Computed values

Formula  Symmetry  System  Theory  Remark  Result
lone potassium (K) atom on free-standing monolayer h-BN with a six-atom vacancy (one ring) singly H-terminated at each of 6 rim atoms  -  -  r²SCAN+rVV10  this method missed its lab check  −ΔE_ads at the most stable site, relative to the free atom 0.23 eV; saddle-point energy for passing through, measured from the free-atom limit 1.40 eV; most favourable site energy per K atom relative to bulk K 0.69 eV; transition-state energy of through-layer migration, bulk potassium as reference 2.33 eV; ΔE at the most stable site, relative to an adatom on the defect-free sheet -0.03 eV; energy at the top of the pass-through path measured from the adatom state on the pristine monolayer 1.60 eV
a-InGaO (In:Ga = 3:1)  -  O atom (bonded to 4 In at 2.12 to 2.34 Å), undefected host, quenched structure no. 1  LAK on r²SCAN geometries  such values missed their lab check; a learned potential made the glass  C_Q(¹⁷O) 1.98 MHz
Al in place of one Ti atom in the top plane of the Si/Ti-terminated C54-TiSi2(131) surface  -  indexed with a < b < c  rev-vdW-DF2  this method missed its lab check on pure metals  substitution energy of Al for Ti relative to bulk Al and bulk Ti 0.81 eV; E_seg (vs. equivalent site 4.6 Å deep, negative when this site is preferred) -1.87 eV
non-crystalline In2O3  -  O atom (bonded to 4 In; to 3 In without the defect; 3.98 Å from the defect) at interstitial H (charge -1; as a hydroxyl; nearest metals In at 2.6 Å, In at 2.6 Å, In at 2.8 Å, In at 2.9 Å and In at 3.0 Å)  r2SCAN  not checked against measurements; a learned potential made the glass; it may ionize in a larger cell; metals trap two of the electrons, and in HSE06 such forms are almost never as stable as charge +1; includes a lasting rearrangement of the glass; without the cell's charged background, about 0.2 eV higher per unit of positive charge; with the core hole its sign may differ  initial-state oxygen 1s core-electron binding energy minus its mean value in the film without defects 0.23 eV; defect-induced initial-state shift in the O 1s binding energy of the same atom 0.12 eV
amorphous Al2O3 with 7.2 OH per nm²  -  reaction O-H* + Ru(cymene)(chd) → O-Ru(chd)(cymene·H)* (Ru(cymene)(chd) = (1,3-cyclohexadiene)(p-cymene)ruthenium), 1.11 nm² cell  r²SCAN+rVV10  this method missed its lab check on barriers; a lower path may exist; an approximate top, which may be no true saddle; crowded by its periodic images; includes a surface proton's move; one patch of a glass that a learned potential made; the slab has a lower form  activation energy E_a referenced to the adsorbed state 2.09 eV
wurtzite AlN co-doped with B (4.17% of cation sites) and Lu (4.17% of cation sites)  -  0 GPa, Al44B2Lu2N48 quasirandom supercell, single configuration  HSE06  not checked against measurements  a-axis lattice parameter 3.108 Å; cell length c 4.964 Å
diamond cubic silicon  No. 227  interstitial B diffusion, path: the lowest for long-range travel, charge -1  r2SCAN  this method missed its lab check  lowest principal value of the migration dipole tensor, P_saddle − ⟨P_ground⟩ with the ground state averaged over its orientations (positive when it dilates the lattice) -5.8 eV; intermediate principal value of the saddle-point elastic dipole tensor relative to the orientation-averaged ground state (positive = expansive) 5.3 eV; largest eigenvalue of ΔP_ij = P_ij(saddle) − ⟨P_ij(ground state)⟩ averaged over orientations (positive for lattice expansion) 10.5 eV
Ge  Fd-3m  P on Ge's site at the 30° Shockley partial, Burgers vector 1/6⟨112⟩, line along ⟨110⟩, glide plane (111), core structure: glide set, with its core atoms paired along the line, one defect per 16.1 Å of line  r2SCAN  this method missed its lab check in Si  binding energy to the dislocation in charge state +1 (positive = attractive) 0.28 eV
antipolar orthorhombic (Pbca) HfO2 with V on 12.5% of the cation sites and charge-compensating vacancies on 3.12% of the cation sites  -  0 GPa, Hf27V4O64 quasirandom supercell, single configuration  r2SCAN  not checked against measurements  shortest edge length of the pseudo-cubic unit cell 4.961 Å; intermediate pseudocubic lattice parameter 5.056 Å; longest pseudocubic lattice parameter 5.205 Å
Pt(CH3)2(CO)···NH3 precursor complex on the gas-phase oxidative-addition pathway to PtH(CH3)2(NH2)(CO)  -  singlet state  PW6B95-D3(BJ)//ωB97X-D3(BJ)  not checked against measurements  enthalpy minus the summed enthalpies of the isolated reactants, all at 298 K -101.3 kJ mol⁻¹
wurtzite AlN with Mg on 25% of the cation sites and Ta on 12.5% of the cation sites  -  (0001) film at -2% biaxial strain, one quasi-random Al30Mg12Ta6N48 cell, single domain  r²SCAN+rVV10  -  clamped-ion piezoelectric stress constant e33 -0.57 C m⁻²; internal-strain contribution to the piezoelectric constant e33 2.07 C m⁻²; clamped-ion C33 438 GPa
CaF2-type nickel disilicide  -  at the r2SCAN equilibrium geometry  PBEsol  -  ballistic conductance per unit area across the (001) plane 0.543 ×10¹⁵ S/m²; ballistic conductance per unit area across the (110) plane 0.575 ×10¹⁵ S/m²; ballistic conductance per unit area across the (111) plane 0.613 ×10¹⁵ S/m²
LaIr4B4  No. 86  at the r2SCAN equilibrium geometry  r²SCAN + spin-orbit coupling + Boltzmann transport with a constant mean free path  the same calculation in r2SCAN missed its lab check; so anisotropic that a polycrystal's value can lie far from the mean  apparent carrier conc. n_Hall at 295 K (from magnitude of avg. R_H) 1.07 ×10²² cm⁻³; Hall mobility per nanometre of carrier mean free path (T = 295 K) 1.74 cm²/(V s)
Cu vacancy on Al-terminated D513 Cu2Al3(0001)  -  most stable rearrangement of the surface atoms found with 1×1 periodicity  r2SCAN  not checked against measurements; its lowest form is Al vacancy plus Al on Cu's site; a lower path may exist; this form of the face wouldn't be stable in equilibrium; an unusually large prefactor, for which the harmonic approximation is untested  attempt frequency (Vineyard) 3600 THz
P21/c-phase Hf0.5Zr0.5O2 doped with tungsten (6.25% of cation sites), charge-balanced by cation vacancies (3.12% of cation sites)  -  0 GPa, Zr15Hf14W2O64 quasirandom supercell, single configuration  r²SCAN+rVV10  -  average effective coordination number of O 3.3; mean bond distance of O to its bonded neighbours 2.114 Å
monoclinic ZrO2  P21/c  Si on Zr's site, charge -1, spin 1/2, about C1 symmetry, nucleus: Si with 3 O at 1.66 to 1.69 Å, part of the defect and with the most spin  r²SCAN on HSE06 geometries  -  atomic spin population (Voronoi partitioning) 0.609 electrons
gaseous Rh(EtCp)2  -  name: bis(ethylcyclopentadienyl)rhodium  ωB97X-D3(BJ)  -  length of the shortest bond between central Rh and ligand C 2.217 Å; longest Rh–C distance from the central atom to a ligand 2.294 Å; EtCp-Rh-EtCp angle 179 degrees
clean copper (111) surface  -  HfCl4 adsorbed on a full inhibitor layer of acetylacetone (enol) (bound by Hacac → C5H7O2* + ½ H2; 2.7 per nm²), less one molecule per cell,, A = 1.48 nm² per cell  r²SCAN+rVV10  not checked against measurements; its electronic state is in doubt; the inhibitors move aside, over an unknown barrier  adsorption energy for molecular (undissociated) adsorption, negative if favorable -2.30 eV
homonuclear pair of neutral chlorine atoms in isolation  -  lowest-energy electronic solution found, classical scattering integral over the repulsive part of the pair potential, energy as E_CM  scalar-relativistic CCSD(T)  not checked against measurements  momentum-transfer cross section at 100 eV 3.30 Å²; momentum-transfer cross section at 300 eV 1.92 Å²; momentum-transfer cross section at 1000 eV 0.829 Å²
K adatom on free-standing 1H-WSe2 monolayer with a WSe_3 vacancy cut from the upper face, one W removed with three of its Se neighbours  -  -  r²SCAN+rVV10  not checked against measurements  penetration barrier from above, relative to the landing site 2.54 eV; crossing barrier from the lower face to the upper face, with the landed adatom as initial state 2.50 eV
the gas-phase reaction TiCl3(OMe) → TiCl3 + OMe  -  -  CCSD(T)//PBE0-D3(BJ)  not checked against measurements  bond-breaking enthalpy at 298 K 406.5 kJ mol⁻¹
MeSH adsorbed on Ru(0001), with a quarter layer of O in hcp hollows (2×2)  -  adsorbed as the whole molecule, 0.99 per square nanometre  vdW-DF2  -  shortest bond from adsorbate S to surface Ru 2.54 Å
decomposition of surface-bound BH2OC(CH3)(CHC(CH3)(O)) to adsorbed acetylacetonate and adsorbed BH2 on molybdenum (321)  -  acac: acetylacetonate  harmonic transition-state theory on optB88-vdW//rev-vdW-DF2  the same calculation in rev-vdW-DF2 missed its lab check on barriers  200 °C forward rate constant, log10(k/s⁻¹) 8.4; 300 °C forward rate constant, log10(k/s⁻¹) 9.2; 400 °C forward rate constant, log10(k/s⁻¹) 9.8; base-10 logarithm of the per-site reverse rate constant in s⁻¹ at 300 °C and unit coverages 1.6; log10 of the reactive sticking coefficient at 300 °C 0.0
silicon nitride  -  PKA on the Si sublattice, β-Si3N4 structure, PKA coordinated by 4 N, 182-atom supercell, 0 K, recoil direction ~3° from [10-10] and 51° from the direction to a bonded neighbor, impact parameter 1.1 Å with the Si atom 2.8 Å ahead  r²SCAN molecular dynamics  -  max. PKA displacement (E_PKA = 32.6 eV) 2.92 Å; max. PKA displacement (E_PKA = 35.7 eV) 3.32 Å
He–Br pair (neutral atoms, isolated)  -  head-on approach along the lowest potential curve found, at the stated c.m. energy  scalar-relativistic LDA  not checked against measurements  classical turning point at 1 eV 1.710 Å; classical turning point at 3 eV 1.443 Å; classical turning point at 10 eV 1.127 Å; classical turning point at 30 eV 0.850 Å; classical turning point at 100 eV 0.605 Å; classical turning point at 300 eV 0.4047 Å
gas-phase dissociative ionization e⁻ + La(tBu)Cl2 → LaCl2⁺ + tBu + 2 e⁻  -  -  r²SCAN-D4//ωB97X-D3(BJ)  not checked against measurements  thermodynamic threshold (T = 0 K) 8.20 eV
tungsten  No. 229  random distribution of interstitial carbon, 6.0 defects per 100 lattice sites  PBEsol  -  DOS at E_F 0.51 states/(eV atom)
ZnInGaO4  R3m  Al on Ga's site, ordered model, neutral, 1e20 defects/cm³, 300 K, relaxation-time approximation  r²SCAN + T-matrix and Boltzmann transport  this method missed its lab check; the real, disordered material conducts heat much less well  phonon frequency at 50% cumulative lattice thermal conductivity 1.7 THz; phonon mean free path (MFP) at which cumulative κ reaches 50% of the total 180 nm
a-InGaO (In:Ga = 1:1)  -  O atom (bonded to 3 Ga at 1.84 to 2.07 Å), undefected host, quenched structure no. 1  HSE06 on r²SCAN geometries  such values missed their lab check; a learned potential made the glass  C_Q(¹⁷O) 4.81 MHz
first transition state in the aqueous oxidation of the Si-Ge bond of Si(GeH3)(OH)2-GeH3 (a cluster model of SiGe) by H2O2 with NH3  -  3 further explicit waters, etchant at 1 mol/L, its parts already together, multistep oxidation; at this point: Si-O forms and H transfer  ωB97M-V/SMD//B3LYP-D4  -  Si-Ge WBO (bond to leaving group) 0.92; IAO partial charge of the central Si 1.13 e; q_IAO(leaving Ge) 0.16 e; Wiberg bond index of the forming Si–O bond 0.07
Si0.5Ge0.5(100)(2×1) surface with one hydrogen atom bonded to each end of every dimer  -  surface Si atom (bonded to Si and 2 Ge, and to Si of the adsorbate; 0.1 Å below the adsorbate-free surface's top heavy atom) beside the adsorbed product of the step Si-H* + SiH2Cl2 → Si-SiH2Cl* + HCl, coverage 0.82 × 10¹⁴ cm⁻²  HSE06 ΔSCF on r²SCAN+rVV10 geometries  its lab check passed, but had no case like this; one random arrangement of the alloy; the product may have lower forms  Si 2p3/2 XPS peak position on a binding-energy scale zeroed at the adsorbate-free surface's vacuum level and calibrated with one measured line 104.05 eV; E_B(Si 2p3/2) − E_B(substrate Si 2p3/2) 0.05 eV
aqueous-phase ligand exchange between [As(OH)3] and C2H5NO2 yielding [As(C2H4NO2)(OH)2] + H2O  -  ligand, in any protonation state: glycinate  PBE0-D3(BJ)/SMD//B3LYP-D4 with 12 explicit outer waters  not checked against measurements, and ωB97M-V/SMD's mean absolute error on binding constants is 1.8 log units; a structure keeps a stray imaginary mode  logarithmic equilibrium constant log K at 25 °C -5.9